Calculated properties

Within RPBE//rev-vdW-DF2, the reaction Ru(cymene)(tmm)* + O* → Ru(CH2C(CH)CH2)(cymene)* + OH* on Ru(0001) precovered with 7.5 O per nm² (1.59 nm² cell, cymene: p-cymene, tmm: trimethylenemethane) (remark: the clean surface's cell may differ in width) is found to have an energy of the transition state less that on the clean surface, both relative to the gas of 0.63 eV.
dissociation of adsorbed N2H4 into 2 NH2* on Ir(111) precovered with 1.9 EtCp nm⁻² (surface cell area 1.61 nm²) was studied in optB88-vdW//rev-vdW-DF2 (remark: the same calculation in rev-vdW-DF2 missed its lab check on clean surfaces' barriers; the clean surface's cell may differ in width), where its energy of the transition state less that on the clean surface, both relative to the gas equals 0.53 eV.
Within optB88-vdW//rev-vdW-DF2, the elementary step Rh(acac)(CO)2* → Rh(CO)2* + acac* on Rh(211) predosed with Al to 5.6 per nm² (1.78 nm² cell, acac: acetylacetonate) (remark: the same calculation in rev-vdW-DF2 missed its lab check on clean surfaces' barriers; the barrier may be too high, as the path starts above the reactants' lowest state; the clean surface's value is doubtful; further bonds break past the saddle) is found to have an energy of the transition state less that on the clean surface, both relative to the gas of -0.19 eV.
the dissociation of adsorbed Al(CH3)2Cl into adsorbed Al(CH3)2 and Cl on PF3-precovered Al/Co-terminated CoAl(110) (3.3 PF3/nm²) (surface cell area 0.91 nm²) was studied in rev-vdW-DF2 (remark: this method missed its lab check on clean surfaces' barriers; the saddle is mainly another motion than the bond's breaking; the clean surface's value is doubtful), where its energy of the transition state less that on the clean surface, both relative to the gas equals 0.42 eV.